Calculated properties

[HSE06-D3(BJ)//r²SCAN+rVV10 with a ωB97M-V cluster correction] chlorine-covered silicon (001)-2×1 surface containing rebonded SB steps, reaction SiCl2(g) + Cl* → SiCl3* (insertion in a surface bond) at a surface Si atom that is rebonded to a step, 4.73 nm² supercell (remark: not checked against measurements): activation barrier from the adsorbed state = 0.67 eV, relative energy of the transition state (zero = separated reactants) = 0.10 eV, reverse reaction barrier = 1.98 eV, overall kinetic barrier (largest cumulative energy climb between any state and a later one) = 0.67 eV
[HSE06-D3(BJ)//r²SCAN+rVV10] α-cristobalite SiO2(101) with 4.9 single silanols per nm², reaction O-TaCl4* + H2O → O-TaCl3(OH)* + HCl (co-reactant's ligand exchange; following O-H* + TaCl5 → O-TaCl4* + HCl; the grafted Ta is bonded to one O and one OH of the surface), 1.63 nm² cell (remark: r2SCAN+rVV10 missed its lab check on barriers; a lower path may exist): activation barrier from the adsorbed state = 1.01 eV, relative energy of the transition state (zero = separated reactants) = -0.22 eV, energy barrier of the reverse surface reaction, from adsorbed products = 0.19 eV, effective energy barrier including the desorption step (largest climb from any state to any later state) = 1.26 eV
[r²SCAN+rVV10] hydrogen-passivated Si0.5Ge0.5(100)-(2×1) surface with a single H on every dimer atom, reaction PCl3 → PCl2* + Cl* (opening one of the surface's Si-Ge bonds), surface cell area 1.22 nm² (remark: this method missed its lab check on barriers; a lower path may exist; one random arrangement of the alloy): Ea from the adsorbed state = 1.31 eV, ΔETS (vs. separated reactants) = 0.98 eV